HSE06 run on Lu(OH)3 in R3c finished: calculated minimum direct band gap = 6.07 eV
HSE06 run on cesium mercury telluride (Cs2HgTe) in Fm-3m, #225 finished: calculated minimum direct band gap = 2.65 eV
r²SCAN0 run on Tl2SiF6 in Fm-3m, #225 finished: calculated minimum direct band gap = 7.17 eV, mass per unit volume = 6.04 g cm⁻³, energy relative to competing phases = -60 meV atom⁻¹; vs expt.: density = 5.72 g/cm³
HSE06 run on BiSbS3 in Pnma finished: calculated minimum direct band gap = 1.79 eV
r²SCAN+U run on lutetium iron fluoride (LuFeF6) in R-3, #148 finished: calculated minimum direct band gap = 3.89 eV
PBE run on mercury selenide (HgSe) in Pnma, #62 finished: calculated minimum direct band gap = 1.50 eV; vs expt.: HgSe (F-43m): band gap = 0.0 eV (zero-gap material)
HSE06 run on potassium platinum selenide (KPt2Se3) in R-3m, #166 finished: calculated minimum direct band gap = 1.56 eV
r2SCAN run on cesium vanadium manganese hydride (Cs2VMnH6) in Fm-3m, #225 finished: calculated minimum direct band gap = 1.22 eV
HSE06 run on TaOF3 in I4/m, #87 finished: calculated minimum direct band gap = 5.84 eV
HSE06 run on barium silver antimonide (BaAgSb) in P63/mmc, #194 finished: calculated minimum direct band gap = 1.09 eV
HSE06 run on LiIn2AlF6 in Fm-3m finished: calculated minimum direct band gap = 3.92 eV
HSE06 run on BeSiF6 in R-3 finished: calculated minimum direct band gap = 10.93 eV, mass per unit volume = 3.31 g cm⁻³, energy relative to competing phases = 155 meV atom⁻¹